| crystal | space group | theory | remark | energy relative to the I-43d structure [meV/atom] |
|---|---|---|---|---|
| Zr3N4 | Fd-3m | LAK | doubtful: it includes the strain energy of another functional's geometry | -89.49 |